{"compound": "Ta2MoIr3", "space_group": "Pmc21", "method": "LAK", "remark": "doubtful: it includes the strain energy of another functional's geometry", "E_mix (ref. MoIr and TaIr, both Pmma) [meV per atom]": -32.96}